Computed values

rev-vdW-DF2 run on Te2O3ClF (space group P1) (remark: doubtful: the cell and its end members may not have kept one structure) finished: E_mix (ref. Te2O3F2 and Te2O3Cl2, both P-1) = 13.91 meV/atom